## GaAl₄P₃As₂(112̄0) (#160), 3.9 Å slab
DFT (PBEsol) results
mean distance to the nearest neighbour: 2.328 Å
distance between the film's outermost nuclei: 2.611 Å
shortest distance between two atoms: 2.292 Å

## CdO (P42/mmc)
PBE+U results
density of states within about 0.4 eV of the Fermi level: 0.112 states/eV per atom

## La₂SO₆(001) (#15), 15.9 Å slab
DFT (PBE) results
remark: doubtful
calculated band gap: 4.53 eV
experiment: bulk La2SO6 (monoclinic, C2/c): band gap = 5.3 eV

## Pb₂ClI₃ (#156)
PBE+D3(BJ) results
lattice constant a: 4.508 Å
lattice constant c: 26.52 Å

## Ag₂CuSn (#6)
MACE-MPA-0 (machine-learned potential) results
remark: without LO-TO splitting
highest zone-center phonon: 152 cm-1

## K₂PtH₆ (#225), neutral vacancy on the H sublattice (V_H), vs. pure elements, 36 atoms/cell
SevenNet-0 (machine-learned potential) results
formation energy: 0.32 eV

## Mg₃ZnS₄ (#65), neutral vacancy on the Mg sublattice (V_Mg) (site 2 of 2), 32-site supercell
DFT (PBEsol) results
calculated widest gap near the Fermi level: 1.103 eV
calculated gap between filled and empty levels: 0.000 eV

## Pt₂Sn₃(0001) (#194), 19.5 Å slab
DFT (PBE) results
calculated band gap: 0.00 eV